Hf2InB2 (space group P-6m2) | DFT-r2SCAN | ΔHf -0.8 eV/atom
Ba2YAuO6 (space group Fm-3m) | DFT-r2SCAN | conduction-band effective mass 0.56 m_e
Er4YAl15 (space group R-3m) | DFT-r2SCAN | ω_max(Γ) without LO-TO splitting 311 cm⁻¹ | frequency of the lowest-lying optical mode 88 cm⁻¹ | phonon ω_rms 223 cm⁻¹
InTa(PO4)2 (space group P2_1/c) | DFT-r2SCAN | density ρ 4.07 g cm⁻³ | signed distance to the hull of all other phases (positive above) 51 meV atom⁻¹ | E_coh 5.77 eV/atom